Calculations on an unsupported (101) slab of rutile GeO2 (space group P42/mnm) containing 6 cation layers ((2×1) cell, 5 HF(ads)/46 Å² on each side) with r2SCAN+rVV10 (remark: not checked against measurements) yield a surface stress σ_s parallel to the 8.81 Å side of the cell (+ tensile, − compressive) of -1.44 N/m, a surface stress in the in-plane direction orthogonal to the 8.81 Å edge of the surface cell (positive values tensile) of -1.53 N/m and a magnitude of the shear component of the surface stress along the 8.81 Å axis of 0.34 N/m.